DFT results

- ordered Sn0.5Ge0.5 (space group P-4m2, tetragonal), substitutional As impurity at the Ge site (As_Ge) (next to 2 Ge and 2 Sn), sublattice concentration 1/16: LDA N(E) within ~0.4 eV of EF 0.135 states/eV per atom
- antiperovskite Ti3TlC: HSE06 N(E) within ~0.4 eV of EF 0.528 states/eV per atom, GH 92.42 GPa, Young's modulus E in the Hill approximation 233.9 GPa, C11 317.2 GPa, C12 90.83 GPa, C44 80.68 GPa